Calculated properties

La₃Ni₄As₄ (space group Immm, No. 71) | DFT (r2SCAN) | theoretical band gap 0.00 eV
Rb₃Cd₂NiF₉ (space group P-3m1, No. 164) | hybrid DFT (HSE06) | theoretical band gap 5.24 eV
Cs₃La₂ErTe₆ (space group C2/m, No. 12) | hybrid DFT (HSE06) (remark: 4f levels left out) | theoretical band gap 2.11 eV
CaInAs (space group P4/nmm, No. 129) | hybrid DFT (HSE06) | theoretical band gap 0.00 eV